{"compound": "Si-C cleavage by HF(aq) in Si(OH)3-CH2SiH3 (cluster model for SiC or SiCO)", "system": "explicit solvation by 4 extra waters, 1 molar etchant, dissociative channel", "method": "ωB97M-V/C-PCM//B3LYP-D4", "remark": "this method missed its lab check", "G(reactant complex) − G(separated reactants) at 25 °C [kJ mol⁻¹]": 19.2, "Gibbs energy of the first transition state relative to the separated reactants (Si-C breaks and 2 H transfers, 25 °C) [kJ/mol]": 163.5, "free energy of the bond-cleaved intermediate (no replacement group bound) with respect to the isolated reactants at 25 °C [kJ mol⁻¹]": 123.8, "ΔG(isolated reactants → TS2) at 25 °C (Si-F formation and 2 H transfers in TS2) [kJ mol⁻¹]": 142.2, "product-complex free energy at 25 °C, referenced to the free reactants [kJ mol⁻¹]": -78.4}
{"compound": "amorphous Ga2O3", "system": "Ga atom (bonded to 5 O; 2.92 Å from the defect) at interstitial H (charge +1; as a hydroxyl; nearest metals Ga at 2.3 Å, Ga at 2.6 Å, Ga at 2.7 Å, Ga at 2.8 Å and Ga at 2.9 Å)", "method": "DFT (r2SCAN)", "remark": "such values missed their lab check; a learned potential made the glass; includes a lasting rearrangement of the glass", "⁷¹Ga NMR quadrupolar coupling parameter C_Q [MHz]": 19.4, "EFG asymmetry parameter η": 0.86}
{"compound": "AlCu", "space_group": "C2/m", "system": "off-center substitutional Cl at the Cu site, Cu(4i) site with dNN = 2.38 Å (to Al), cell angle β = 125°", "method": "r²SCAN + defect scattering theory", "remark": "not checked against measurements; a host atom left its site as it relaxed", "Tr(Δρ0)/(3c) (c → 0) [μΩ cm per at.%]": 23.2, "specific residual resistivity along the a axis (dilute limit) [μΩ cm per at.%]": 27.7, "residual resistivity increase per at.% of defects along [010], dilute limit [μΩ cm per at.%]": 21.0, "out-of-plane (c-axis) residual resistivity per at.%, dilute limit [μΩ cm per at.%]": 19.2}
{"compound": "aqueous conversion of [Y(OH)3(H2O)4] (capped octahedral, singlet) to [Y(OH)3(H2O)3] (octahedral, singlet)", "system": "H₂O(l) used to balance the equation", "method": "LC-ωPBE-D3(BJ)/SMD//B3LYP-D4 with no outer waters", "remark": "not checked against measurements", "Gibbs energy change under standard-state conditions at 25 °C [kJ mol⁻¹]": -23.2}
{"compound": "WN (tungsten mononitride)", "space_group": "Pm-3m", "system": "Cu_N center", "method": "RPBE on r²SCAN geometries", "remark": "not checked against measurements", "solution energy of Cu relative to bulk Cu and N2 [eV]": 2.93}
{"compound": "amorphous 2:1:2 indium-gallium-zinc oxide", "system": "In atom (bonded to 5 O; to 6 O without the defect; 2.50 Å from the defect) at an O vacancy (charge 0; the missing O was bonded to 3 In and 1 Ga; nearest metals Ga at 1.8 Å, In at 2.0 Å, In at 2.4 Å, In at 2.5 Å and Ga at 3.5 Å)", "method": "DFT (r2SCAN)", "remark": "not checked against measurements; a learned potential made the glass; with the core hole its sign may differ", "In 1s binding energy shift in the initial-state approximation, relative to the In mean in the pristine film [eV]": 0.09, "defect-induced initial-state shift in the In 1s binding energy of the same atom [eV]": 0.16}
{"compound": "amorphous SiO2 with 4.1 OH per nm²", "system": "tricarbonyl(2,3-dimethylbutadiene)ruthenium adsorbed on a full inhibitor layer of trimethoxy(propyl)silane (bound by Si(nPr)(OMe)3 + H* → SiC5H13O2* + CH4O; 2.8 per nm²), less one molecule per cell,, 1.45 nm² cell, gas at 10 Pa", "method": "transition-state theory on r²SCAN+rVV10", "remark": "not checked against measurements; one patch of a glass that a learned potential made; the slab has a lower form; with estimated vibrations", "log10 of the equilibrium fractional coverage of the molecular (non-dissociated) precursor state at 250 °C, ignoring its reactions": -6.7}
{"compound": "YF3(010)", "system": "reaction Y* + F* + HCOOH(g) → Y(HCOO)* + HF(g) at a top Y atom (originally bonded to 8 F), cell area 1.66 nm²", "method": "HSE06-D3(BJ)//r²SCAN+rVV10", "remark": "not checked against measurements", "ΔE_rxn for the ligand-uptake step [eV]": -0.11}
{"compound": "Si3N4 on the polar faces of Al0.25Ga0.75N", "system": "Al atom (bonded to 3 N at 1.84 Å; 0.0 Å from the defect's centre; 1.2 Å into the Al0.25Ga0.75N from the interface at the metal face (0001) of Al0.25Ga0.75N) at an Al dangling bond (backed by three N) (charge +1; 1.2 Å into the Al0.25Ga0.75N from the interface at the metal face (0001) of Al0.25Ga0.75N) in a stack", "method": "HSE06 ΔSCF", "remark": "atoms' shifts narrowly missed their lab check; one small model of the interface; the frozen core made Al's shifts 12% off in test molecules", "ΔEB(Al 2p) relative to the same atom in the defect-free system [eV]": 1.58}
{"compound": "In-Zn-O in the amorphous phase (In:Zn at. ratio 1:1)", "system": "Zn atom (bonded to 3 O and 1 H; to 5 O without the defect; 1.76 Å from the defect) at an O vacancy holding one H (charge +1; as H on metal; the missing O was bonded to 1 In and 3 Zn; nearest metals Zn at 1.9 Å, Zn at 2.0 Å, Zn at 2.1 Å, Zn at 2.7 Å and In at 3.0 Å)", "method": "DFT (r2SCAN)", "remark": "not checked against measurements; a learned potential made the glass; includes a lasting rearrangement of the glass; without the cell's charged background, about 0.2 eV higher per unit of positive charge; with the core hole its sign may differ", "Zn 1s binding energy shift in the initial-state approximation, relative to the Zn mean in the pristine film [eV]": 0.63, "defect-induced initial-state shift in the Zn 1s binding energy of the same atom [eV]": 0.51}
{"compound": "aqueous cleavage of the Si-O bond of Si(OH)3-OC2H5 (a cluster model of deposited SiO2) by HF2⁻", "system": "associative pathway, 3 additional explicit waters, etchant concentration 1 mol/L", "method": "r²SCAN-D4/SMD//B3LYP-D4", "remark": "this method missed its lab check; in ωB97M-V/SMD it lies below a neighboring minimum, so is no barrier from that side", "G(TS3, Si-O breaking) − ΣG(isolated reactants) at 25 °C [kJ mol⁻¹]": 17.4}
{"compound": "isolated neutral N–Hg diatomic system", "system": "energies in the center-of-mass system, collision at zero impact parameter, lowest state found", "method": "scalar-relativistic r²SCAN", "remark": "not checked against measurements", "r_min(E = 1 eV) [Å]": 1.835, "r_min(E = 3 eV) [Å]": 1.610, "r_min(E = 10 eV) [Å]": 1.372, "r_min(E = 30 eV) [Å]": 1.151, "r_min(E = 100 eV) [Å]": 0.901, "r_min(E = 300 eV) [Å]": 0.687}
{"compound": "amorphous 1:1:2 indium-gallium-zinc oxide", "system": "nearest metal to an H on metal at an O vacancy holding one H (charge +1)", "method": "DFT (r2SCAN)", "remark": "such values missed their lab check; a learned potential made the glass; some sites include a lasting rearrangement of the glass", "absolute ⁶⁷Zn C_Q (mean of 9 sites where that metal is Zn) [MHz]": 24.4, "⁶⁷Zn C_Q magnitude (min of 9 Zn sites) [MHz]": 19.5, "maximum magnitude of the ⁶⁷Zn quadrupolar coupling constant C_Q over 9 sites where that atom is Zn [MHz]": 40.1, "variability (1 SD) in the magnitude of the ⁶⁷Zn QCC (C_Q) across 9 Zn-occupied sites [MHz]": 7.3, "arithmetic mean of the unsigned ⁷¹Ga quadrupole couplings C_Q (eQV_zz/h) at 5 such gallium sites [MHz]": 15.3, "minimum magnitude of C_Q(⁷¹Ga) over 5 such Ga sites [MHz]": 12.1}
{"compound": "unsupported 5-cation-layer (111) slab cleaved from ferroelectric o-ZrO2 (Pca21)", "system": "c as the polar axis, uptake of 4 H2O per surface plus transfer of 1 H⁺ from the positive to the negative surface, cell area 46 Å²", "method": "r²SCAN+rVV10", "remark": "not checked against measurements", "average bond length d_avg in cation layer 1 counted from the face on the positive side of the polarization [Å]": 2.170, "average bond length d_avg in cation layer 2 counted from the face on the positive side of the polarization [Å]": 2.151, "average bond length d_avg in cation layer 3 counted from the face on the positive side of the polarization [Å]": 2.149, "average bond length d_avg in cation layer 4 counted from the face on the positive side of the polarization [Å]": 2.148, "average bond length d_avg in cation layer 5 counted from the face on the positive side of the polarization [Å]": 2.148}
{"compound": "3C-silicon carbide", "system": "Se_C center", "method": "hybrid DFT (HSE06)", "closest selenium–silicon distance, charge state +2 [Å]": 2.24, "Se off-site displacement, q = +2 [Å]": 0.00, "closest selenium–silicon distance, charge state +1 [Å]": 2.25, "Se off-site displacement, q = +1 [Å]": 0.01, "closest selenium–silicon distance, charge state 0 [Å]": 2.26, "Se off-site displacement, q = 0 [Å]": 0.02}
{"compound": "HF adsorbed on hydroxylated monoclinic HfO2(-111), with 2.3 terminal OH and 2.3 bridging OH per nm²", "system": "coverage 0.76 per nm², reacted: split into F (on Hf) and H (on O), 1 F-H bond opened", "method": "HSE06-D3//r²SCAN+rVV10", "remark": "not checked against measurements; other products may be lower", "reactive adsorption energy relative to the gas-phase molecule (negative = exothermic) [eV]": -1.72}
{"compound": "CH2* → CH* + H* on Rh(111)", "method": "rev-vdW-DF2", "length of the breaking C-H bond in the transition state [Å]": 1.44, "transition-state imaginary-mode wavenumber with immobile slab atoms, sign dropped [cm⁻¹]": 595, "q_ads(TS), net Bader charge [e]": -0.25, "change in forward activation energy on including zero-point energy [eV]": -0.06}
{"compound": "AsLaNiO", "space_group": "P4/nmm", "system": "structure optimized with r2SCAN", "method": "r²SCAN with spin–orbit coupling", "⟨vF⟩ [×10⁵ m/s]": 5.14}
{"compound": "isolated neutral Lu–Pt diatomic system", "system": "lowest-energy state found, with respect to the isolated atoms", "method": "scalar-relativistic ωB97M-V", "remark": "not checked against measurements; lacks spin-orbit coupling, which matters here", "pair potential V(r) at r = 1.8 Å [eV]": 0.987, "pair potential V(r) at r = 2 Å [eV]": -3.032}
{"compound": "MgO (magnesium oxide)", "space_group": "Fm-3m", "system": "Ga_Mg center", "method": "DFT (r2SCAN)", "remark": "this charge state isn't settled", "closest gallium–oxygen distance, charge state 0 [Å]": 2.18, "Ga off-site displacement, q = 0 [Å]": 0.00}
{"compound": "amorphous InGaZnO4 of low density (4.75 g/cm³)", "system": "O atom (bonded to 2 In, 1 Ga and 1 Zn; 3.09 Å from the defect) at an O vacancy (charge 0; the missing O was bonded to 1 In and 3 Zn; nearest metals Zn at 1.6 Å, In at 1.6 Å, Zn at 2.3 Å, Zn at 3.0 Å and Zn at 3.1 Å)", "method": "LAK on r²SCAN geometries", "remark": "such values missed their lab check; a learned potential made the glass; includes a lasting rearrangement of the glass", "¹⁷O quadrupole coupling C_Q (eQV_zz/h) [MHz]": -2.71}
{"compound": "amorphous 1:3:2 indium-gallium-zinc oxide", "system": "Zn atom (bonded to 4 O; 3.59 Å from the defect) at an O vacancy (charge 0; the missing O was bonded to 3 Ga; nearest metals Ga at 1.4 Å, Ga at 1.6 Å, Ga at 3.3 Å, Zn at 3.3 Å and Zn at 3.3 Å)", "method": "HSE06 on r²SCAN geometries", "remark": "such values missed their lab check; a learned potential made the glass", "⁶⁷Zn C_Q [MHz]": -9.9}
{"compound": "MoCl5* → MoCl4* + Cl* on Mo(110) precovered with 10.7 O/nm²", "system": "A = 1.12 nm²", "method": "harmonic transition-state theory on RPBE//rev-vdW-DF2", "remark": "the layer has a lower arrangement that the search missed; the layer rearranges into a higher form than its reference, and a lower one may exist; further bonds break past the saddle", "log10 of the reactive sticking coefficient at 300 °C, neglecting site blocking by the layer": -9.2}
{"compound": "one added water molecule (whole or as two hydroxyls) in amorphous Ga-Zn oxide (Ga:Zn = 1:5)", "system": "at a site beside a void where it rests at charge 0 as two hydroxyls, with O bonded to Ga at 1.90 Å, Zn at 2.01 Å, Zn at 2.10 Å, and O bonded to Zn at 1.95 Å, Zn at 2.06 Å, Fermi level at the conduction band minimum, against water vapour", "method": "HSE06 (relaxed in HSE06)", "remark": "a learned potential made the glass; not checked against measurements, and a related check on crystals missed; without dispersion; one site in one model", "E^f (q = 0) [eV]": -1.32}